First-principles data

Formula & Space group & System & Method & Remark & Result \\
\hline
V$_{2}$ClF$_{2}$Br$_{3}$ & - & two-dimensional (2D) nanosheet & WC & doubtful & IP 5.74 eV \\
tungsten niobium sulfide (WNbS$_{4}$) & - & two-dimensional (2D) nanosheet & DFT-LDA & - & E$_{vac}$ − E$_{F}$ 6.19 eV \\
gallium scandium aluminum arsenide (Ga$_{4}$ScAlAs$_{6}$) & No. 8 & - & PET-OMAD-S+D3(BJ) (machine-learned potential) & - & formation energy per atom -0.33 eV/atom \\
ordered Zr$_{0.5}$Ti$_{0.5}$S$_{2}$ & No. 164 & - & r²SCAN+D3(BJ) & - & cell length a 3.549 Å; length of lattice vector c 11.52 Å \\
intermetallic ZrCrRu$_{2}$ & No. 123 & (110) surface plane, film thickness 6.7 Å & DFT (PBE) & - & calculated VBM–CBM gap 0.00 eV \\
rhombohedral Sb & No. 166 & (0001) surface plane, film thickness 18.4 Å & DFT (PBEsol) & - & surface energy per unit area 0.29 J m-2 \\
In2BiF & P4/nmm & - & r²SCAN+D4 & - & electronic density of states near the Fermi level (within about 0.4 eV) 0.263 states/eV per atom \\
ordered CdAs$_{1.5}$P$_{0.5}$ & No. 5 & - & r2SCAN meta-GGA & - & volume 24.6 A^3/atom \\
intermetallic Li$_{3}$Cd & No. 225 & - & DFT (PBE) & - & electronic density of states near the Fermi level (within about 0.2 eV) 0.445 states/eV per atom; average Fermi velocity 7.858 10⁵ m/s \\
δ′-NbN & - & Ta incorporated on the Nb sublattice, 1 in every 18 substituted & DFT (PBE) & - & cell length a 2.982 Å; length of lattice vector c 5.567 Å; doped-site bond distance d$_{avg}$, averaged over the 6 nearest neighbours 2.200 Å; ΔV$_{atom}$/V$_{atom}$ 0.013 % \\
TiNbSi4 & F222 & - & AM05 & - & electronic density of states near the Fermi level (within about 0.4 eV) 0.271 states/eV per atom \\
InGaPSb & P3m1 & (11-20) surface, 6.4 Å film & PBE+D3(BJ) & - & IP 4.79 eV \\